{"compound": "reaction Ru(PhEt)(chd)* → Ru(chd)* + PhEt* on Ru(10-15)", "system": "PhEt: ethylbenzene, chd: 1,3-cyclohexadiene", "method": "harmonic transition-state theory on optB88-vdW//rev-vdW-DF2", "remark": "the same calculation in rev-vdW-DF2 missed its lab check on barriers; a bond is so stretched that an adsorbate may be little more than its pieces; the barrier may be too low, as DFT didn't follow the whole path", "log10 of the forward rate constant in s⁻¹ (200 °C)": 12.1, "log10 of the forward rate constant in s⁻¹ (300 °C)": 12.3, "log10 of the forward rate constant in s⁻¹ (400 °C)": 12.4}
{"compound": "the reaction cyclo[CH2CH2CH2CHCH]* → cyclo[CH2CH2CHCHCH]* + H* on Al/Ni-terminated NiAl(110)", "method": "harmonic transition-state theory on r²SCAN+rVV10//rev-vdW-DF2", "remark": "the same calculation in rev-vdW-DF2 missed its lab check on barriers", "log10 of the forward rate constant in s⁻¹ (200 °C)": 2.3, "log10 of the forward rate constant in s⁻¹ (300 °C)": 4.0, "log10 of the forward rate constant in s⁻¹ (400 °C)": 5.2, "log10 of the backward rate constant in s⁻¹ (300 °C, per site at unit coverages)": 6.3, "log10 of the reaction probability per collision from the gas (300 °C)": -7.4}
{"compound": "reaction SiO* → O* + Si* on Si-terminated MnP-type RhSi(011) (axes b < a < c)", "method": "harmonic transition-state theory on RPBE//rev-vdW-DF2", "log10 of the forward rate constant in s⁻¹ (200 °C)": 1.4, "log10 of the forward rate constant in s⁻¹ (300 °C)": 3.6, "log10 of the forward rate constant in s⁻¹ (400 °C)": 5.0, "log10 of the backward rate constant in s⁻¹ (300 °C, per site at unit coverages)": 13.0, "log10 of the reaction probability per collision from the gas (300 °C)": 0.0}
{"compound": "TiF* → Ti* + F* on Si-terminated TiSi2(111) in the C54 structure", "method": "harmonic transition-state theory on RPBE//rev-vdW-DF2", "log10 of the forward rate constant in s⁻¹ (200 °C)": 1.4, "log10 of the forward rate constant in s⁻¹ (300 °C)": 3.3, "log10 of the forward rate constant in s⁻¹ (400 °C)": 4.6, "log10 of the backward rate constant in s⁻¹ (300 °C, per site at unit coverages)": 12.3}
{"compound": "reaction RhCp(CO)* → Rh(Cp)* + CO* on Rh(111)", "method": "harmonic transition-state theory on rev-vdW-DF2", "remark": "this method missed its lab check on barriers", "log10 of the forward rate constant in s⁻¹ (200 °C)": 10.4, "log10 of the forward rate constant in s⁻¹ (300 °C)": 11.0, "log10 of the forward rate constant in s⁻¹ (400 °C)": 11.4, "log10 of the backward rate constant in s⁻¹ (300 °C, per site at unit coverages)": 10.3}
{"compound": "reaction Mo(N(CH3)2)2* + O* → Mo(CH3NCH2)(N(CH3)2)* + OH* on Mo(110)", "method": "harmonic transition-state theory on RPBE//rev-vdW-DF2", "log10 of the forward rate constant in s⁻¹ (200 °C, per site at unit coverages)": -4.4, "log10 of the forward rate constant in s⁻¹ (300 °C, per site at unit coverages)": -1.4, "log10 of the forward rate constant in s⁻¹ (400 °C, per site at unit coverages)": 0.7, "log10 of the backward rate constant in s⁻¹ (300 °C, per site at unit coverages)": 3.4}
{"compound": "reaction Mo((CH3)3CN)2* → Mo(CH3C(CH2)(CH3)N)((CH3)3CN)* + H* on Si-terminated tetragonal MoSi2(112)", "method": "harmonic transition-state theory on rev-vdW-DF2", "remark": "this method missed its lab check on barriers", "log10 of the forward rate constant in s⁻¹ (200 °C)": -4.5, "log10 of the forward rate constant in s⁻¹ (300 °C)": -1.5, "log10 of the forward rate constant in s⁻¹ (400 °C)": 0.7, "log10 of the backward rate constant in s⁻¹ (300 °C, per site at unit coverages)": -6.7}
{"compound": "elementary step cyclo[CH2CH2CH2CH2CH2CH2CHCH]* ⟶ cyclo[CH2CH2CH2CHCH2CH2CHCH]* + H* on the Al-terminated (001) facet of θ-phase CuAl2", "method": "harmonic transition-state theory on RPBE//rev-vdW-DF2", "log10 of the forward rate constant in s⁻¹ (200 °C)": -10.8, "log10 of the forward rate constant in s⁻¹ (300 °C)": -6.8, "log10 of the forward rate constant in s⁻¹ (400 °C)": -4.0, "log10 of the backward rate constant in s⁻¹ (300 °C, per site at unit coverages)": -0.3, "log10 of the reaction probability per collision from the gas (300 °C)": -23.5}
{"compound": "elementary step BHCl2* + * → BCl2* + H* on Cu(111)", "method": "harmonic transition-state theory on r²SCAN+rVV10//rev-vdW-DF2", "remark": "the same calculation in rev-vdW-DF2 missed its lab check on barriers", "log10 of the forward rate constant in s⁻¹ (200 °C)": 8.0, "log10 of the forward rate constant in s⁻¹ (300 °C)": 9.0, "log10 of the forward rate constant in s⁻¹ (400 °C)": 9.8, "log10 of the backward rate constant in s⁻¹ (300 °C, per site at unit coverages)": 10.6, "log10 of the reaction probability per collision from the gas (300 °C)": 0.0}
{"compound": "the reaction CH2NH* → CHNH* + H* on Si-terminated PtSi(011) (axes b < a < c)", "method": "harmonic transition-state theory on r²SCAN+rVV10//rev-vdW-DF2", "remark": "the same calculation in rev-vdW-DF2 missed its lab check on barriers", "log10 of the forward rate constant in s⁻¹ (200 °C)": 1.2, "log10 of the forward rate constant in s⁻¹ (300 °C)": 3.2, "log10 of the forward rate constant in s⁻¹ (400 °C)": 4.6, "log10 of the backward rate constant in s⁻¹ (300 °C, per site at unit coverages)": 5.4, "log10 of the reaction probability per collision from the gas (300 °C)": 0.0}
{"compound": "elementary step SiHCl* + * → SiH* + Cl* on Co(0001)", "method": "harmonic transition-state theory on rev-vdW-DF2", "remark": "this method missed its lab check on barriers", "log10 of the forward rate constant in s⁻¹ (200 °C)": 11.8, "log10 of the forward rate constant in s⁻¹ (300 °C)": 11.9, "log10 of the forward rate constant in s⁻¹ (400 °C)": 11.9, "log10 of the backward rate constant in s⁻¹ (300 °C, per site at unit coverages)": 7.4}
{"compound": "H atom transfer from adsorbed N(CH3)3 to the Al-terminated RuAl(100) surface, leaving CH3N(CH2)CH3*", "method": "harmonic transition-state theory on r²SCAN+rVV10//rev-vdW-DF2", "remark": "the same calculation in rev-vdW-DF2 missed its lab check on barriers", "log10 of the forward rate constant in s⁻¹ (200 °C)": -1.1, "log10 of the forward rate constant in s⁻¹ (300 °C)": 1.3, "log10 of the forward rate constant in s⁻¹ (400 °C)": 3.0, "log10 of the backward rate constant in s⁻¹ (300 °C, per site at unit coverages)": 1.9, "log10 of the reaction probability per collision from the gas (300 °C)": -6.9}